Task: estimate the PBEsol on r2SCAN+rVV10 geometries result for TiO₂ (anatase, 16 f.u.) with Ti partially replaced by 3 V and 1 Li (most stable of the configurations tested, unstressed, P1 space group, axes in the ideal anatase setting with a ≤ b) (remark: not checked against measurements).
Answer: mean Born effective charge of Ti along a 6.36 e, mean Born effective charge of Ti along b 6.32 e, mean Born effective charge of Ti along c 5.70 e, mean Born effective charge of V along a 6.55 e, mean Born effective charge of V along b 5.69 e and mean Born effective charge of V along c 5.42 e